Simulation summary

GW (G₀W₀@PBE) gives ordered CuIn0.5Ga0.5O2 (No. 164) (using the Cu2InAlO4 cell parameters) a calculated bandgap of 1.6 eV.
LDA (VWN) gives ordered Rb2K0.5Na0.5AuO (No. 123) (-4.5% isotropic strain within the (001) plane) a calculated bandgap of 0.0 eV.
r2SCAN+rVV10 predicts that Hf4CN2 (No. 139) has a calculated bandgap of 0.0 eV.
hybrid DFT (HSE06) gives orthorhombic BaTiO3 (+0.5% isotropic strain within the (001) plane) a calculated bandgap of 3.9 eV. When unstrained BaTiO3 (perovskite, P4mm) is measured, the band gap is 3.22 eV.